First-principles data

(101) surface of α-cristobalite SiO2 with a single-silanol density of 4.9 nm⁻², etch step (*O)SnF3 + HF(g) + H2O(g) → *OH + H2O(g) + SnF4(g) (HF breaking the last Sn-O back bond, with H2O as the proton's relay; once the site has reacted with 2 HF; Sn in place of the reacting Si atom; the site also has a dative bond to *OH), supercell cross-section 1.63 nm² | rev-vdW-DF2//r2SCAN+rVV10 (remark: r2SCAN+rVV10 missed its lab check on barriers; a barrierless path may exist; a higher saddle may lie on the way; other bonds change too; the saddle covers only a later part of the step; the saddle covers only part of the step) | reverse barrier (from the adsorbed products) 0.64 eV
O vacancy at the 180° domain boundary on the (010) plane in polar Pca2₁ HfO2, same tetragonal distortion in both domains, no polar-layer offset, q = +1, defect at nonpolar parent coordinates (0.25, 0.25, 0.25), 4-coordinate O site, 53 Å² of DW per defect | r2SCAN+rVV10 (remark: not checked against measurements; uncorrected for its images' field, which can attract the wall) | binding energy to the wall (positive if they attract) 0.477 eV | size of its energy difference between the two domains 0.000 eV